Computed values

| Crystal | Symmetry | Method | Formation energy per atom [eV atom⁻¹] |
|---|---|---|---|
| Ag2HfGeO5 | Pnma | r2SCAN | -1.91 |
| Th3OsH4O4 | P4/mmm | r²SCAN+rVV10 | -2.30 |
| Fe3Rh4In | I4/mmm | r2SCAN | -0.28 |
| ZrSe4 | P4/nbm | r²SCAN+rVV10 | -0.92 |